Computed values

formula  system  functional  remark  ¹¹B quadrupolar coupling constant C_Q [MHz]
3C-SiC  (V_Si + B_Si) complex, 3C polytype, charge -1, spin 1, about Cs symmetry, nucleus: B with 4 C at 1.66 to 1.79 Å, part of the defect, 4.96 Å from the atom with the most spin  r2SCAN on HSE06 geometries  the ground state is unsure; may be spin-contaminated; the sign means little, as η is near 1  -0.60
cubic BN  B_N center, charge +1, spin 1/2, about Cs symmetry, nucleus: B with 3 B at 1.60 to 1.73 Å, part of the defect and with the most spin  r2SCAN on HSE06 geometries  the ground state is unsure; the sign means little, as η is near 1  -5.61